First-principles data

According to r²SCAN + T-matrix and Boltzmann transport, Cu on C's site in 3C-SiC [F-43m] (charge +3, Cu relaxed off the site, like an interstitial beside a vacancy, no free-carrier scattering, 1e20 defects/cm³) (remark: this method missed its lab check on dopants that give free carriers) has an average defect scattering rate of 2 THz phonons from mass contrast alone of 0.25 ns⁻¹, an average defect scattering rate of 3 THz phonons from mass contrast alone of 1.6 ns⁻¹, an average defect scattering rate of 4 THz phonons from mass contrast alone of 7.1 ns⁻¹, an average defect scattering rate of 6 THz phonons from mass contrast alone of 110 ns⁻¹, an average defect scattering rate of 8 THz phonons from mass contrast alone of 130 ns⁻¹ and an average defect scattering rate of 12 THz phonons from mass contrast alone of 53 ns⁻¹.